Simulation summary

| Crystal | Symmetry | Functional | Result |
|---|---|---|---|
| cubic AlGePt | F-43m, no. 216 | r2SCAN | V/N 17.3 A^3/atom |
| cubic TaTiW2 | Fm-3m, no. 225 | r2SCAN | density of electronic states g(E) within roughly 0.2 eV on either side of the Fermi level 1.139 states/eV per atom; mean magnitude of the group velocity on the Fermi surface 5.500 10⁵ m/s; direction-averaged Drude plasma frequency 8.160 eV; product of resistivity and electron mean free path, averaged over directions 4.796 10⁻¹⁶ Ω m² |